Calculated properties

At the rVV10 level, a sheet of Ga2Se3 [#12] (1-layer) shows an ionization potential (IP) of 5.4 eV.

According to HSE06, the (100) surface of Cs2SnCl3Br [I4mm] (5.5 Å film) has an ionization potential (IP) of 5.4 eV.

At the PBEsol level, the (100) surface of K2TlPO4 [Imm2] (8.5 Å film) shows an ionization potential (IP) of 5.2 eV.

According to PBEsol+U, the (001) surface of TiGeO4 [P21/c] (4.9 Å film) has an ionization potential (IP) of 7.0 eV.

At the HSE06 level, a sheet of Mn2SnS6 [#12] (1-layer) shows an ionization potential (IP) of 6.5 eV.

At the PBEsol level, the (100) face of In2GaAs3 [#36] (4.1-Å-thick slab) shows an ionization potential (IP) of 5.4 eV.

At the r2SCAN+D3(BJ) level, a sheet of ordered HfS1.4Se0.6 [#8] (2 monolayers) shows an ionization potential (IP) of 6.3 eV.

According to optB88-vdW, a sheet of ordered Hf0.5Zr0.5SSe [#12] (2 monolayers) has an ionization potential (IP) of 6.2 eV.

According to HSE12, the (010) face of Cd2HgSeTe2 [#36] (7.8-Å-thick slab) has an ionization potential (IP) of 6.0 eV.

At the vdW-DF-cx level, a sheet of HfSeTe [#8] (1-layer) shows an ionization potential (IP) of 4.9 eV.

According to LDA, the (100) face of ordered Sn0.8Ge0.2Te [#79] (9.8-Å-thick slab) has an ionization potential (IP) of 4.8 eV.

At the WC level, a (010) film of CaPb2Te3 (approx. thickness 10 Å, Sr instead of the outermost Ca) shows an ionization potential (IP) of 4.3 eV.